Task: estimate the r²SCAN on HSE06 geometries result for Mg incorporated on the Al sublattice complexed with Y incorporated on the Al sublattice (Mg_Al–Y_Al) in AlN (charge 0, spin 1/2, about Cs symmetry, nucleus: Y with 5 N at 2.14 to 2.81 Å, part of the defect, 2.17 Å from the atom with the most spin).
Answer: N↑ − N↓ in the atom's Voronoi cell 0.044 electrons

Q: What does HSE give for a Si-on-C antisite complexed with vanadium incorporated on the Si sublattice in 4H-SiC (P63mc) (4H polytype, charge +2, spin 1/2, on the hexagonal site of C and the hexagonal site of Si, about Cs symmetry, nucleus: Si with 4 C at 1.88 to 1.90 Å, 3.59 Å from the atom with the most spin, mean of 2 alike)?
A: The N↑ − N↓ in the atom's Voronoi cell is 0.005 electrons, the integrated s spin density inside the atomic PAW sphere is 0.001 electrons and the site-projected net spin of p character (PAW sphere) is 0.002 electrons.

Q: What does r²SCAN on HSE06 geometries give for Na incorporated on the Zn sublattice complexed with S incorporated on the O sublattice (Na_Zn–S_O) in ZnO (charge 0, spin 1/2, about C3v symmetry, nucleus: O with 4 Zn at 1.96 to 1.98 Å, 3.21 Å from the atom with the most spin, mean of 3 alike) (remark: this charge is never the stable one)?
A: The N↑ − N↓ in the atom's Voronoi cell is 0.047 electrons.

Task: estimate the HSE result for Mn incorporated on the Ga sublattice complexed with a native N interstitial (Mn_Ga–N_i) in GaN (charge +1, spin 2, about Cs symmetry, nucleus: Ga with 4 N at 1.94 to 1.97 Å, 3.16 Å from the atom with the most spin, mean of 2 alike) (remark: a state with opposed spins is lower; not HSE06's ground state).
Answer: N↑ − N↓ in the atom's Voronoi cell 0.005 electrons, integrated s spin density inside the atomic PAW sphere 0.003 electrons and site-projected net spin of p character (PAW sphere) 0.002 electrons

Task: estimate the r²SCAN on HSE06 geometries result for In on Ge's site next to S on Ge's site in diamond-cubic Ge (Fd-3m) (at the measured lattice, charge 0, spin 1/2, about C3v symmetry, nucleus: Ge with 4 Ge at 2.45 Å, 6.1 Å from the atom with the most spin, mean of 6 alike) (remark: the cell is far too small for this state; sensitive to the k-mesh).
Answer: N↑ − N↓ in the atom's Voronoi cell 0.013 electrons

Q: What does DD-PBE0 on HSE06 geometries give for Al incorporated on the Hf sublattice complexed with Ta incorporated on the Hf sublattice (Al_Hf–Ta_Hf) in monoclinic HfO2 (P21/c) (charge +1, spin 1/2, about C1 symmetry, nucleus: Ta with 7 O at 1.95 to 2.24 Å, part of the defect, 4.04 Å from the atom with the most spin) (remark: a lower, rearranged state exists)?
A: The N↑ − N↓ in the atom's Voronoi cell is 0.000 electrons.

Task: estimate the DD-PBE0 on HSE06 geometries result for Ag incorporated on the Mg sublattice (Ag_Mg) in MgO (charge +1, spin 1, about Oh symmetry, nucleus: Mg with 6 O at 2.08 to 2.13 Å, 3.01 Å from the atom with the most spin, mean of 12 alike).
Answer: N↑ − N↓ in the atom's Voronoi cell -0.004 electrons

Task: estimate the HSE result for a Ga vacancy complexed with a H interstitial defect (V_Ga–H_i) in GaP (charge -1, spin 1/2, about Cs symmetry, nucleus: P with 3 Ga at 2.32 to 2.34 Å, 3.67 Å from the atom with the most spin, mean of 2 alike).
Answer: N↑ − N↓ in the atom's Voronoi cell 0.048 electrons, integrated s spin density inside the atomic PAW sphere 0.005 electrons and site-projected net spin of p character (PAW sphere) 0.025 electrons

Task: estimate the PBEsol on HSE06 geometries result for W incorporated on the Hf sublattice (W_Hf) in HfZrO4 (Pc) (polar orthorhombic phase, Hf and Zr in alternate (001) planes, charge -1, spin 3/2, about C1 symmetry, nucleus: Zr with 7 O at 2.05 to 2.29 Å, 3.42 Å from the atom with the most spin).
Answer: N↑ − N↓ in the atom's Voronoi cell 0.025 electrons

Q: What does DD-PBE0 on HSE06 geometries give for Ta incorporated on the Si sublattice (Ta_Si) in zinc blende SiGe (an ordered alloy, charge -1, spin 1, about Td symmetry, nucleus: Ta with 4 Ge at 2.52 Å, part of the defect and with the most spin)?
A: The N↑ − N↓ in the atom's Voronoi cell is 1.263 electrons.

Task: estimate the HSE result for Hf incorporated on the La sublattice complexed with Hf incorporated on the La sublattice (Hf_La–Hf_La) in hexagonal La2O3 (charge -1, spin 1/2, about C1 symmetry, nucleus: La with 7 O at 2.31 to 2.79 Å, 3.84 Å from the atom with the most spin) (remark: this charge is never the stable one; the cell is far too small for this state).
Answer: N↑ − N↓ in the atom's Voronoi cell 0.005 electrons, integrated d spin density inside the atomic PAW sphere 0.003 electrons and f-electron spin density integrated over the atomic PAW sphere 0.002 electrons

Q: What does r²SCAN on HSE06 geometries give for Ta on Zr's site next to interstitial H in monoclinic ZrO2 (P21/c) (charge +1, spin 1/2, about C1 symmetry, nucleus: Zr with 7 O at 2.05 to 2.25 Å, 3.4 Å from the atom with the most spin) (remark: this charge is never the stable one)?
A: The N↑ − N↓ in the atom's Voronoi cell is 0.023 electrons.

Q: What does HSE give for substitutional Ge complexed with substitutional S (Ge_Si–S_Si) in Si (charge +1, spin 1/2, about C3v symmetry, nucleus: Ge with 3 Si at 2.36 Å, part of the defect and with the most spin)?
A: The N↑ − N↓ in the atom's Voronoi cell is 0.361 electrons, the integrated s spin density inside the atomic PAW sphere is 0.019 electrons, the site-projected net spin of p character (PAW sphere) is 0.179 electrons and the integrated d spin density inside the atomic PAW sphere is -0.001 electrons.

Task: estimate the PBEsol on HSE06 geometries result for B incorporated on the Si sublattice complexed with P incorporated on the Si sublattice (B_Si–P_Si) in hafnon (HfSiO4) (charge +1, spin 1/2, about Cs symmetry, nucleus: Hf with 8 O at 2.06 to 2.32 Å, 2.32 Å from the atom with the most spin).
Answer: N↑ − N↓ in the atom's Voronoi cell -0.006 electrons

Q: What does r²SCAN on HSE06 geometries give for Al on Sn's site next to Zn on Sn's site in rutile SnO2 (P42/mnm) (charge -2, spin 1/2, about Cs symmetry, nucleus: Sn with 6 O at 2.06 to 2.10 Å, 3.56 Å from the atom with the most spin)?
A: The N↑ − N↓ in the atom's Voronoi cell is -0.001 electrons.

Task: estimate the DD-PBE0 on HSE06 geometries result for Tc on Ti's site in rutile TiO2 (P42/mnm) (charge +1, spin 1, about C2 symmetry, nucleus: Tc with 6 O at 1.85 to 2.04 Å, part of the defect and with the most spin).
Answer: N↑ − N↓ in the atom's Voronoi cell 1.494 electrons

Q: What does DD-PBE0 on HSE06 geometries give for P incorporated on the Si sublattice complexed with Sn incorporated on the Si sublattice (P_Si–Sn_Si) in quartz (SiO2) (P3221) (charge 0, spin 1/2, about C1 symmetry, nucleus: Si with 4 O at 1.59 to 1.63 Å, 3.34 Å from the atom with the most spin)?
A: The N↑ − N↓ in the atom's Voronoi cell is 0.004 electrons.

Task: estimate the r²SCAN on HSE06 geometries result for C incorporated on the B sublattice complexed with O incorporated on the N sublattice (C_B–O_N) in c-BN (charge -1, spin 1/2, about Cs symmetry, nucleus: C with 2 N at 1.43 Å and 1 B at 1.58 Å, part of the defect and with the most spin).
Answer: N↑ − N↓ in the atom's Voronoi cell 0.670 electrons

Task: estimate the HSE result for an Ag interstitial defect (Ag_i) in beta-Si3N4 (P63/m) (charge -2, spin 1/2, about Cs symmetry, nucleus: Si with 4 N at 1.67 to 1.74 Å, 5.55 Å from the atom with the most spin) (remark: this charge is never the stable one).
Answer: N↑ − N↓ in the atom's Voronoi cell 0.003 electrons, integrated s spin density inside the atomic PAW sphere 0.001 electrons and site-projected net spin of p character (PAW sphere) 0.002 electrons

Task: estimate the PBEsol on HSE06 geometries result for Se on P's site next to a vacancy of In in zinc-blende InP (F-43m) (charge -1, spin 1/2, about Cs symmetry, nucleus: In with 4 P at 2.55 to 2.57 Å, 2.55 Å from the atom with the most spin).
Answer: N↑ − N↓ in the atom's Voronoi cell 0.004 electrons

Task: estimate the HSE result for Ca on Al's site next to interstitial Cu in α-Al2O3 (R-3c) (charge +1, spin 1/2, about C1 symmetry, nucleus: Cu with 6 O at 1.86 to 2.03 Å and 2 Al at 2.23 to 2.27 Å, part of the defect and with the most spin).
Answer: N↑ − N↓ in the atom's Voronoi cell 0.699 electrons, integrated s spin density inside the atomic PAW sphere 0.007 electrons, site-projected net spin of p character (PAW sphere) -0.004 electrons and integrated d spin density inside the atomic PAW sphere 0.702 electrons

Q: What does HSE give for a Zr vacancy (V_Zr) in zircon (ZrSiO4) (charge -1, spin 1/2, about C1 symmetry, nucleus: Si with 4 O at 1.63 Å, 3.47 Å from the atom with the most spin) (remark: this charge is never the stable one; the state is in doubt)?
A: The N↑ − N↓ in the atom's Voronoi cell is 0.000 electrons.